First-principles data

- Nb2W2Mo3 (100) surface [C2/m], thickness t = 5.0 Å: vdW-DF-cx (remark: doubtful: it includes the strain energy of another functional's geometry) specific surface energy 3.61 J/m^2
- Ti3V2N4 (001) surface [C2/m], thickness t = 18.6 Å: HSE (remark: doubtful: it includes the strain energy of another functional's geometry) specific surface energy 2.79 J/m^2